DFT results

Crystal; Space group; System; Functional; E(ε) − E(0) [meV/atom]; Uniaxial stress (tension positive) [GPa]
CrGaIrRu; R3m, No. 160; under uniaxial strain of +1% in the [1-100] direction; PET-OMat-S (machine-learned potential); 1.229; 2.871